We ran r²SCAN+rVV10 on the reaction Ru(tmm)(CO)3 → Ru(tmm)(CO)2* + CO (Ru(tmm)(CO)3 = tricarbonyl(trimethylenemethane)ruthenium) at a full inhibitor layer of 1,3-diisopropylimidazol-2-ylidene (bound by IiPr + H* → C9H17N2*; 0.7 per nm²) on amorphous SiO2 with 4.1 OH per 100 Å² of surface (simulation cell cross-section 1.45 nm²) (remark: an unconfirmed saddle; one patch of a glass that a learned potential made; the slab has a lower form) and found that its Bader partial charge on the reacting O atom in the transition-state structure is -1.54 e, its Bader partial charge on the reacting Ru atom in the transition-state structure is 0.94 e and its Bader partial charge on the reacting C atom in the transition-state structure is 1.14 e.